Computed values

L12 PdFe3 (Pm-3m), no spin by DFT-PBE (remark: doubtful) => relative energy vs. the run started from ferromagnetic order 359.6 meV per Fe atom
As4 Ba1 Fe4 Rb1 (Cmmm), no spin by DFT (LDA) (remark: doubtful: it includes the strain energy of another functional's geometry) => relative energy vs. the run started from ferromagnetic order -8.55 meV per Fe atom
Fe1 S5 Th2 (C2/c), no spin by DFT (LDA) (remark: doubtful: it includes the strain energy of another functional's geometry) => relative energy vs. the run started from ferromagnetic order -145.6 meV per Fe atom
Fe2PtPd (P4/mmm), spins alternating (110) planes by DFT-PBE (remark: doubtful: it includes the strain energy of another functional's geometry) => relative energy vs. the run started from ferromagnetic order 73.42 meV per Fe atom
C15 LuFe2 (Fd-3m), no spin by SCAN (remark: doubtful: it includes the strain energy of another functional's geometry) => relative energy vs. the run started from ferromagnetic order 510.3 meV per Fe atom
D019 Fe3Sn (P6_3/mmc), spins alternating (0001) planes by AM05 (remark: doubtful: it includes the strain energy of another functional's geometry) => relative energy vs. the run started from ferromagnetic order 167.1 meV per Fe atom
BaPbFeBiO6 (F-43m), spins alternating (001) planes by DFT (LDA) (remark: doubtful: it includes the strain energy of another functional's geometry) => relative energy vs. the run started from ferromagnetic order -32.62 meV per Fe atom
L10 FePd (P4/mmm), no spin by r2SCAN+rVV10 (remark: doubtful: it includes the strain energy of another functional's geometry) => relative energy vs. the run started from ferromagnetic order 1633 meV per Fe atom
ferberite (FeWO4), no spin by DFT-PBE (remark: doubtful) => relative energy vs. the run started from ferromagnetic order 715.4 meV per Fe atom
Fe1 O3 S1 Sc2 (P-6m2), no spin by DFT-PBE (remark: doubtful: it includes the strain energy of another functional's geometry) => relative energy vs. the run started from ferromagnetic order 1370 meV per Fe atom
hexagonal FeGe, no spin by DFT-PBE => relative energy vs. the run started from ferromagnetic order 221.7 meV per Fe atom
Fe4 Ge1 Mg1 O8 (F-43m), no spin by WC (remark: doubtful: it includes the strain energy of another functional's geometry) => relative energy vs. the run started from ferromagnetic order 459.3 meV per Fe atom